compound	symmetry	case	functional	result
InN3Sc2	P-3m1	+3% (0001) biaxial strain	DFT-LDA	computed band gap 1.00 eV
Hf2N3Ti	P-3m1	-	PET-OMAD-S (machine-learned potential)	volume 10.7 Å³/atom